Calculated properties

Calculations on a surface Ta atom (bonded to 10 Ta, and to 2 Cl and W of the adsorbate; 0.1 Å above the adsorbate-free surface's top heavy atom) beside the adsorbed product of the step WCl4* → WCl3* + Cl* (earlier: WCl5 dissociates at its bond to Cl) on bare Ta(110) (coverage 0.81 per nm²) with r2SCAN+rVV10 (remark: the product may have lower forms) yield a shortest bond length Ta-Ta of 2.85 Å, a longest bond length Ta-Ta of 3.37 Å, a shortest bond length Ta-Cl (to the adsorbate) of 2.61 Å, a longest bond length Ta-Cl (to the adsorbate) of 2.64 Å and a bond length Ta-W (to the adsorbate) of 3.08 Å.